{"compound": "Nb6PtCu", "space_group": "Pm-3", "method": "r2SCAN", "interband contribution to ε2 at 3 eV": 17, "interband contribution to ε2 at 5 eV": 10}
{"compound": "3R-CaGe2", "space_group": "R-3m", "method": "r2SCAN", "interband contribution to ε2 at 3 eV": 24, "interband contribution to ε2 at 5 eV": 8.8}
{"compound": "AlPdPt2", "space_group": "Fmmm", "method": "r2SCAN", "interband contribution to ε2 at 3 eV": 15, "interband contribution to ε2 at 5 eV": 5.8}
{"compound": "Sn3InZr5", "space_group": "P63/mcm", "method": "r2SCAN", "interband contribution to ε2 at 0.5 eV": 55, "interband contribution to ε2 at 0.75 eV": 30, "interband contribution to ε2 at 1 eV": 25, "interband contribution to ε2 at 1.25 eV": 20, "interband contribution to ε2 at 1.5 eV": 22, "interband contribution to ε2 at 2 eV": 20}
{"compound": "Al4Au3Cu4", "space_group": "I4/mmm", "method": "r2SCAN", "interband contribution to ε2 at 3 eV": 14, "interband contribution to ε2 at 5 eV": 5.4}
{"compound": "Cu4BaGe2", "space_group": "Cmmm", "method": "r2SCAN", "interband contribution to ε2 at 3 eV": 8.0, "interband contribution to ε2 at 5 eV": 6.7}
{"compound": "In4As3Te", "space_group": "I-42m", "method": "r2SCAN+rVV10", "interband contribution to ε2 at 0.5 eV": 5.1, "interband contribution to ε2 at 0.75 eV": 2.7, "interband contribution to ε2 at 1 eV": 0.99, "interband contribution to ε2 at 1.25 eV": 0.41, "interband contribution to ε2 at 1.5 eV": 0.32, "interband contribution to ε2 at 2 eV": 0.41}
{"compound": "Y2S", "space_group": "P-3m1", "method": "r2SCAN+rVV10", "interband contribution to ε2 at 3 eV": 5.2, "interband contribution to ε2 at 5 eV": 5.7}
{"compound": "AgNiSe2", "space_group": "P63/mmc", "method": "r2SCAN", "interband contribution to ε2 at 0.5 eV": 23, "interband contribution to ε2 at 0.75 eV": 9.8, "interband contribution to ε2 at 1 eV": 15, "interband contribution to ε2 at 1.25 eV": 17, "interband contribution to ε2 at 1.5 eV": 10, "interband contribution to ε2 at 2 eV": 11}
{"compound": "Ir2MgO6", "space_group": "P42/mnm", "method": "r2SCAN", "interband contribution to ε2 at 3 eV": 5.0, "interband contribution to ε2 at 5 eV": 4.2}
{"compound": "BaCa3Mg4", "space_group": "P4/mmm", "method": "r2SCAN", "interband contribution to ε2 at 0.5 eV": 73, "interband contribution to ε2 at 0.75 eV": 25, "interband contribution to ε2 at 1 eV": 14, "interband contribution to ε2 at 1.25 eV": 11, "interband contribution to ε2 at 1.5 eV": 9.5, "interband contribution to ε2 at 2 eV": 11}
{"compound": "Au10Pt2Ca", "space_group": "Fmmm", "method": "r2SCAN", "interband contribution to ε2 at 3 eV": 11, "interband contribution to ε2 at 5 eV": 5.5}
{"compound": "Zn6PdIr2", "space_group": "P-31m", "method": "r2SCAN", "interband contribution to ε2 at 3 eV": 7.5, "interband contribution to ε2 at 5 eV": 11}
{"compound": "V3Ge", "space_group": "P4/mmm", "method": "r2SCAN", "interband contribution to ε2 at 3 eV": 17, "interband contribution to ε2 at 5 eV": 11}
{"compound": "Mg4Sn5", "space_group": "I4/mmm", "method": "r2SCAN", "interband contribution to ε2 at 0.5 eV": 194, "interband contribution to ε2 at 0.75 eV": 99, "interband contribution to ε2 at 1 eV": 68, "interband contribution to ε2 at 1.25 eV": 53, "interband contribution to ε2 at 1.5 eV": 35, "interband contribution to ε2 at 2 eV": 24}
{"compound": "CsEuS2", "space_group": "P63/mmc", "method": "r2SCAN+rVV10", "interband contribution to ε2 at 0.5 eV": 1.8, "interband contribution to ε2 at 0.75 eV": 2.2, "interband contribution to ε2 at 1 eV": 1.9, "interband contribution to ε2 at 1.25 eV": 1.9, "interband contribution to ε2 at 1.5 eV": 1.9, "interband contribution to ε2 at 2 eV": 1.6}
{"compound": "Hf3NbSn2C2", "space_group": "P3m1", "method": "r2SCAN", "interband contribution to ε2 at 0.5 eV": 48, "interband contribution to ε2 at 0.75 eV": 28, "interband contribution to ε2 at 1 eV": 29, "interband contribution to ε2 at 1.25 eV": 23, "interband contribution to ε2 at 1.5 eV": 19, "interband contribution to ε2 at 2 eV": 15}
{"compound": "MoVTa", "space_group": "P4/nmm", "method": "r2SCAN", "interband contribution to ε2 at 0.5 eV": 69, "interband contribution to ε2 at 0.75 eV": 42, "interband contribution to ε2 at 1 eV": 46, "interband contribution to ε2 at 1.25 eV": 35, "interband contribution to ε2 at 1.5 eV": 28, "interband contribution to ε2 at 2 eV": 27}
{"compound": "Pt3PdSr2As4", "space_group": "P-4m2", "method": "r2SCAN", "interband contribution to ε2 at 0.5 eV": 60, "interband contribution to ε2 at 0.75 eV": 31, "interband contribution to ε2 at 1 eV": 30, "interband contribution to ε2 at 1.25 eV": 24, "interband contribution to ε2 at 1.5 eV": 24, "interband contribution to ε2 at 2 eV": 9.0}
{"compound": "SnGaSr2", "space_group": "P21/m", "method": "r2SCAN", "interband contribution to ε2 at 0.5 eV": 3.0, "interband contribution to ε2 at 0.75 eV": 6.4, "interband contribution to ε2 at 1 eV": 7.9, "interband contribution to ε2 at 1.25 eV": 13, "interband contribution to ε2 at 1.5 eV": 12, "interband contribution to ε2 at 2 eV": 18}
{"compound": "InAg2PdMg4", "space_group": "R-3m", "method": "r2SCAN", "interband contribution to ε2 at 0.5 eV": 51, "interband contribution to ε2 at 0.75 eV": 28, "interband contribution to ε2 at 1 eV": 17, "interband contribution to ε2 at 1.25 eV": 18, "interband contribution to ε2 at 1.5 eV": 31, "interband contribution to ε2 at 2 eV": 20}
{"compound": "ordered Hf0.375Zr0.625N", "space_group": "R-3m", "method": "r2SCAN", "interband contribution to ε2 at 3 eV": 0.83, "interband contribution to ε2 at 5 eV": 3.0}
{"compound": "NdPd2Ge", "space_group": "Pnma", "method": "r2SCAN", "interband contribution to ε2 at 0.5 eV": 48, "interband contribution to ε2 at 0.75 eV": 35, "interband contribution to ε2 at 1 eV": 31, "interband contribution to ε2 at 1.25 eV": 27, "interband contribution to ε2 at 1.5 eV": 26, "interband contribution to ε2 at 2 eV": 22}
{"compound": "AlAg2CuY4", "space_group": "R-3m", "method": "r2SCAN", "interband contribution to ε2 at 0.5 eV": 69, "interband contribution to ε2 at 0.75 eV": 31, "interband contribution to ε2 at 1 eV": 19, "interband contribution to ε2 at 1.25 eV": 15, "interband contribution to ε2 at 1.5 eV": 13, "interband contribution to ε2 at 2 eV": 12}
{"compound": "Ga10Hf11", "space_group": "I4/mmm", "method": "r2SCAN", "interband contribution to ε2 at 0.5 eV": 50, "interband contribution to ε2 at 0.75 eV": 43, "interband contribution to ε2 at 1 eV": 37, "interband contribution to ε2 at 1.25 eV": 34, "interband contribution to ε2 at 1.5 eV": 30, "interband contribution to ε2 at 2 eV": 23}
{"compound": "CuFeLa2N", "space_group": "P4/mmm", "method": "r2SCAN", "interband contribution to ε2 at 0.5 eV": 42, "interband contribution to ε2 at 0.75 eV": 50, "interband contribution to ε2 at 1 eV": 28, "interband contribution to ε2 at 1.25 eV": 18, "interband contribution to ε2 at 1.5 eV": 16, "interband contribution to ε2 at 2 eV": 14}
{"compound": "Sn5Ni6Ca3", "space_group": "Immm", "method": "r2SCAN", "interband contribution to ε2 at 3 eV": 11, "interband contribution to ε2 at 5 eV": 6.8}
{"compound": "Pd3HfSc", "space_group": "C2/m", "method": "r2SCAN", "interband contribution to ε2 at 3 eV": 14, "interband contribution to ε2 at 5 eV": 12}
{"compound": "In3Pt2La", "space_group": "P6/mmm", "method": "r2SCAN", "interband contribution to ε2 at 3 eV": 12, "interband contribution to ε2 at 5 eV": 7.8}
{"compound": "Pt2TiSi", "space_group": "Cmcm", "method": "r2SCAN", "interband contribution to ε2 at 0.5 eV": 17, "interband contribution to ε2 at 0.75 eV": 21, "interband contribution to ε2 at 1 eV": 18, "interband contribution to ε2 at 1.25 eV": 25, "interband contribution to ε2 at 1.5 eV": 30, "interband contribution to ε2 at 2 eV": 27}
{"compound": "SrGeN", "space_group": "P4/nmm", "method": "r2SCAN", "interband contribution to ε2 at 0.5 eV": 6.2, "interband contribution to ε2 at 0.75 eV": 2.7, "interband contribution to ε2 at 1 eV": 2.7, "interband contribution to ε2 at 1.25 eV": 4.5, "interband contribution to ε2 at 1.5 eV": 2.7, "interband contribution to ε2 at 2 eV": 1.3}
{"compound": "CuRh2Ta", "space_group": "Fm-3m", "method": "r2SCAN", "interband contribution to ε2 at 3 eV": 22, "interband contribution to ε2 at 5 eV": 9.1}